DFT results

Within HSE06 fit to orders, Zn5Be4Fe3Si6O24 (No. 1) (transition: Curie) is found to have a TC^MFA (HSE06 total-energy mapping) of 3 K and a Curie-Weiss temperature from HSE06 energy mapping of -3 K.